Calculated properties

Q: What does r2SCAN+rVV10 give for ScSbS3 (R-3m)?
A: The mass density is 3.80 g/cm³ and the atomization energy per atom is 4.42 eV per atom.

Q: What does DFT-r2SCAN give for Ni₈Fe (C2/m)?
A: The mass density is 9.10 g/cm³, the decomposition energy ΔEd (compound minus competing phases) is 13 meV atom⁻¹, the atomization energy per atom is 4.70 eV per atom and the DOS at EF is 0.85 per eV per atom.

Task: estimate the DFT-r2SCAN result for YCuGa (Pnma).
Answer: mass density 6.54 g/cm³, decomposition energy ΔEd (compound minus competing phases) -28 meV atom⁻¹, atomization energy per atom 4.20 eV per atom and DOS at EF 0.51 per eV per atom

Task: estimate the r2SCANh result for PtMg₁₅S₁₆ (Im3̄m).
Answer: mass density 3.17 g/cm³ and decomposition energy ΔEd (compound minus competing phases) 67 meV atom⁻¹

Task: estimate the r2SCAN+rVV10 result for ordered Ag₂Te₀.₅Se₂.₅ (I4/m).
Answer: mass density 7.37 g/cm³, decomposition energy ΔEd (compound minus competing phases) 5 meV atom⁻¹, atomization energy per atom 2.94 eV per atom and DOS at EF 0.44 per eV per atom

Q: What does DFT-r2SCAN give for Mg₂BaO₃ (Immm) (NM calculation)?
A: The mass density is 4.84 g/cm³.

Q: What does DFT-r2SCAN give for Al₂Au₂La (P4/nmm)?
A: The mass density is 9.38 g/cm³, the decomposition energy ΔEd (compound minus competing phases) is -43 meV atom⁻¹, the atomization energy per atom is 4.41 eV per atom and the DOS at EF is 0.54 per eV per atom.

Q: What does DFT-r2SCAN give for HgCu₂SiSe₃S (Pmn2₁)?
A: The mass density is 5.98 g/cm³, the decomposition energy ΔEd (compound minus competing phases) is 8 meV atom⁻¹ and the atomization energy per atom is 3.32 eV per atom.